{"formula": "trivalent silicon defect bonded to three oxygen atoms near the interface of SiO2 on the polar faces of 4H-SiC", "case": "4.6 Å into the amorphous SiO2 from interface 1, the Si face, (0001), of 4H-SiC against SiO2, total charge 0, reaction: Si-H + H2S → Si-SH + H2", "xc": "HSE06 + transition-state theory with a kT/h prefactor", "remark": "one path at one site in one model; an end point may not be fully relaxed; not checked against measurements", "log10 kf (kf in s⁻¹, ZPE-corrected) at 125 °C": -11.1, "log10 kf (kf in s⁻¹, ZPE-corrected) at 400 °C": -1.1}
{"formula": "undercoordinated Si atom with three O neighbours near the interface in model 4 of SiO2 on Si(001)", "case": "3.3 Å into the amorphous SiO2 from interface 1, total charge +1, reaction: Si-H + H on an anion → bare Si + H2", "xc": "HSE06 + transition-state theory with a kT/h prefactor", "remark": "one path at one site in one model; this method missed its lab check", "log10 kf (kf in s⁻¹, ZPE-corrected) at 125 °C": 1.8, "log10 kf (kf in s⁻¹, ZPE-corrected) at 400 °C": 6.6, "log10(k_rev/s⁻¹) with zero-point energy correction at 125 °C": 10.5, "log10(k_rev/s⁻¹) with zero-point energy correction at 400 °C": 11.7}
{"formula": "SiO2 on Si0.5Ge0.5(001) strained to Si", "case": "Si dangling bond (backed by two Si and one Ge, a model of the Pb1 centre) near the interface, 1.0 Å into the Si0.5Ge0.5 from interface 1, total charge 0, reaction: Si• + HCl → Si-Cl + H", "xc": "RPBE + transition-state theory with a kT/h prefactor", "remark": "one path at one site in one model; a route with other bond changes is lower; not checked against measurements", "log10 kf (kf in s⁻¹, ZPE-corrected) at 125 °C": -7.0, "log10 kf (kf in s⁻¹, ZPE-corrected) at 400 °C": 1.4, "log10(k_rev/s⁻¹) with zero-point energy correction at 125 °C": 9.1, "log10(k_rev/s⁻¹) with zero-point energy correction at 400 °C": 10.9}
{"formula": "intact Si-O bond near the HfSiO4/Si interface on the (001) face", "case": "0.1 Å into the Si from interface 1, the upper (001) face of Si against HfSiO4, total charge 0, reaction: Si-O + H2 → Si-H + H-O", "xc": "HSE06 + transition-state theory with a kT/h prefactor", "remark": "one path at one site in one model; not checked against measurements", "log10 kf (kf in s⁻¹, ZPE-corrected) at 125 °C": -13.7, "log10 kf (kf in s⁻¹, ZPE-corrected) at 400 °C": -2.6, "log10(k_rev/s⁻¹) with zero-point energy correction at 125 °C": 0.6, "log10(k_rev/s⁻¹) with zero-point energy correction at 400 °C": 5.8}